crystal; case; functional; remark; result
dissociation of adsorbed Si₃H₈ into adsorbed SiH₃SiH₂ and SiH₃ on the Si-terminated (112) surface of tetragonal MoSi₂ carrying 2.4 (CH₃)₃CN per nm²; 1.65 nm² surface supercell; harmonic transition-state theory on r2SCAN+rVV10//rev-vdW-DF2; "the same calculation in rev-vdW-DF2 missed its lab check on clean surfaces' barriers; the barrier may be too high, as the path starts above the reactants' lowest state; the layer rearranges into a higher form than its reference, and a lower one may exist; only an estimate, as no saddle converged"; "log10 k_fwd (s⁻¹) at 200 °C -2.8; log10 k_fwd (s⁻¹) at 300 °C -0.3; log10 k_fwd (s⁻¹) at 400 °C 1.5; log10 of the reverse rate constant in s⁻¹ at 300 °C, per site at unit coverages -5.1; log10 of the reactive sticking coefficient at 300 °C, neglecting site blocking by the layer -13.8"
reaction ZrCp2Cl2* + AlCl3* → ZrCp2Cl* + AlCl4* on Al-terminated D023-ZrAl3(110); -; harmonic transition-state theory on r2SCAN+rVV10//rev-vdW-DF2; "the same calculation in rev-vdW-DF2 missed its lab check on barriers; a lower minimum lies just before the saddle; only an estimate, as no saddle converged; further bonds break past the saddle"; "log10 k_fwd (s⁻¹ per site, unit coverages) at 200 °C 7.8; log10 k_fwd (s⁻¹ per site, unit coverages) at 300 °C 8.6; log10 k_fwd (s⁻¹ per site, unit coverages) at 400 °C 9.1"
c-C5H5(a) + O(a) → c-[CCHCHCHCH](a) + OH(a) on Rh(100); -; harmonic transition-state theory on r2SCAN+rVV10//rev-vdW-DF2; the same calculation in rev-vdW-DF2 missed its lab check on barriers; "log10 k_fwd (s⁻¹ per site, unit coverages) at 200 °C -1.0; log10 k_fwd (s⁻¹ per site, unit coverages) at 300 °C 1.3; log10 k_fwd (s⁻¹ per site, unit coverages) at 400 °C 2.9; log10 of the reverse rate constant in s⁻¹ at 300 °C, per site at unit coverages 8.6"
the reaction SiCl4* → SiCl3* + Cl* on Si-terminated tetragonal WSi2(112) precovered with 8.0 Cl per nm²; 1.24 nm² cell; harmonic transition-state theory on optB88-vdW//rev-vdW-DF2; "the same calculation in rev-vdW-DF2 missed its lab check on clean surfaces' barriers; the surface itself rearranges; the layer has a lower arrangement that the search missed; the barrier may be too high, as the path starts above the reactants' lowest state; the layer rearranges into a higher form than its reference, and a lower one may exist; may include a further rebuilding of the surface; may be too fast, as any rise to the separated fragments isn't counted"; "log10 k_fwd (s⁻¹) at 200 °C -20.6; log10 k_fwd (s⁻¹) at 300 °C -15.0; log10 k_fwd (s⁻¹) at 400 °C -11.1"